gaseous TeI, name: tellurium monoiodide
functional: ωB97X-D3(BJ)
Te-I distance: 2.611 Å